Calculated properties

According to r²SCAN+D3(BJ), Hf substituting for Ti (Hf$_\text{Ti}$) in Ge1 O6 Ti2 (space group P4$_2$/mnm) (1 out of 8) (remark: doubtful: it includes the strain energy of another functional's geometry) has a ΔE$_{sub}$ of -0.96 eV.
At the r²SCAN+SOC level, Pt substituting for Au (Pt$_\text{Au}$) (site 4 of 7) in Au13 Cu3 (space group Amm2) (1 out of 26) (remark: doubtful: it includes the strain energy of another functional's geometry) shows a ΔE$_{sub}$ of 0.08 eV.